DFT results

crystal, functional, remark, reaction energy (each species adsorbed separately) [eV]
reaction Ru(C2H4)Cp(CO)2* → RuCp(CO)2* + C2H4* on Ru(10-15), rev-vdW-DF2, this method puts whole depositions too far uphill, -0.79